Computed values

crystal & space group & system & observed & method & remark & result \\
\hline
LiFe$_{7}$Co$_{16}$Sn$_{7}$P & F$\bar{4}$3m & - & - & DFT-r2SCAN & - & ΔH$_{f}$ -0.09 eV per atom \\
RbAgHfTe$_{3}$ (rubidium silver hafnium telluride) & Cmcm & - & - & r2SCAN+rVV10 & - & shear modulus μ 19 GPa; modulus of elasticity 48 GPa \\
TeO$_{2}$ (tellurium dioxide) & Pbcn & - & TeO2 (tetragonal, P41212): bulk modulus = 47.35 GPa (298 K, adiabatic, Hill average from single-crystal constants, ultrasonic pulse) & r2SCAN+rVV10 & - & incompressibility 35 GPa \\
Ag2HgGeTeS3 & Cm & neutral Te vacancy & - & r2SCAN+rVV10 & - & change in net magnetic moment per vacancy 0.00 μB \\
CaTiN$_{2}$ (calcium titanium nitride) & Pmc2$_{1}$ & - & - & DFT-PBEsol & - & theoretical E$_{g}$ (direct) 1.47 eV \\
NiCu$_{4}$C$_{4}$ (nickel copper carbide) & P$\bar{3}$m1 & (0001)-oriented surface, slab: large & - & DFT-r2SCAN & - & adsorption energy E$_{ads}$ of O at the r2SCAN level 3.50 eV; DFT-r2SCAN OOH adsorption energy 5.00 eV; difference in adsorption energy (O minus OOH) at the r2SCAN level -1.50 eV \\
CaMgCd$_{2}$Te$_{4}$ (calcium magnesium cadmium telluride) & I$\bar{4}$ & - & - & DFT-r2SCAN & - & V/N 37.0 Å^3/atom \\
Mn$_{4}$SiB$_{4}$ & Immm & element: Si & - & DFT-r2SCAN & - & surface energy γ of the lowest-energy face in its most stable termination 1.56 J m⁻²; work function of the most stable termination of the lowest-energy surface 5.00 eV; top-view Si coverage of the most stable facet 87 % \\
La$_{3}$AlSb$_{5}$ (lanthanum aluminum antimonide) & P6$_{3}$/mcm & - & - & r2SCAN+rVV10 & - & density ρ 6.93 g/cm³; energy relative to the most stable decomposition products 111 meV atom⁻¹; atomization energy per atom 4.33 eV per atom; density of states at the Fermi level 0.36 per eV per atom \\
Ga(OH)$_{2}$F & Cc & - & - & derived from HSE06, and from the study of self-trapping (r2SCAN, with the carrier's self-interaction removed), with any spin-orbit correction & - & theoretical band gap (including any spin-orbit correction) minus the self-trapped hole level depth 2.61 eV \\
CaAlO(BO$_{3}$) & Ccc2 & - & - & DFT-HSE06 & - & theoretical band gap E$_{g}$ 6.59 eV \\
LiTaN$_{2}$ (lithium tantalum nitride) & R$\bar{3}$m & - & - & DFT-r2SCAN & - & theoretical band gap E$_{g}$ 1.50 eV \\
intermetallic CaAl$_{3}$ & P6$_{3}$/mmc & - & - & r2SCAN+rVV10 & - & magnetic moment 0.00 μ_B/atom \\
Ti$_{2}$InN MAX phase & - & (0001)-oriented surface & - & DFT-r2SCAN & - & surface formation energy 1.92 J m⁻² \\
Tb$_{4}$As$_{2}$Se$_{3}$ & Cm & - & - & r2SCANh & 4f levels left out & theoretical E$_{g}$ (direct) 1.28 eV; theoretical E$_{g}$ (with SOC) 0.73 eV \\
Sc$_{2}$Hf$_{7}$N$_{10}$ (scandium hafnium nitride) & C2/m & - & - & DFT-r2SCAN & - & shear modulus μ 168 GPa; modulus of elasticity 406 GPa \\
AuGaO$_{2}$ (gold gallium oxide) & I$\bar{4}$m2 & - & - & DFT-r2SCAN & - & density ρ 8.46 g/cm³; energy relative to the most stable decomposition products 123 meV atom⁻¹; atomization energy per atom 4.20 eV per atom \\
Bi$_{8}$In$_{3}$IrTa$_{3}$SbO$_{28}$ & P1 & (112)-oriented surface & - & DFT-r2SCAN & - & surface formation energy 0.85 J m⁻² \\
Cs3InO3 & P-1 & (10-1) surface & - & the study of adsorption in HSE06 (starting from r2SCAN's structures) & at this coverage & E$_{ads}$(H) from HSE06 -0.07 eV \\
ordered InSb$_{0.25}$As$_{0.75}$ & Pmn2$_{1}$ & (230)-oriented surface & - & r2SCAN+rVV10 & - & surface formation energy 0.58 J m⁻² \\
Zr$_{2}$Nb$_{2}$C$_{3}$As & P6$_{3}$/mmc & - & - & DFT-r2SCAN & - & shear modulus μ 141 GPa; modulus of elasticity 349 GPa \\
RuSO$_{4}$ & Cmcm & - & - & DFT-r2SCAN & - & incompressibility 110 GPa \\
HgIn2S4 & Fd-3m & (100) surface & - & DFT-r2SCAN & may be polar & surface formation energy 0.51 J m⁻² \\
perovskite calcium stannate & - & - & density = 5.572 g/cm³ (perovskite type, X-ray cell volume) & DFT-HSE06 & - & theoretical E$_{g}$ (direct) 4.33 eV; density ρ 5.57 g/cm³; energy relative to the most stable decomposition products -9 meV atom⁻¹ \\